r2SCAN + spin-orbit coupling gives 2H-LiNbSe2 (P63/mmc) a r2SCAN-calculated gap including spin-orbit effects of 0.73 eV.
r2SCAN + spin-orbit coupling gives BaSr2O3 (Immm) a r2SCAN-calculated gap including spin-orbit effects of 2.92 eV.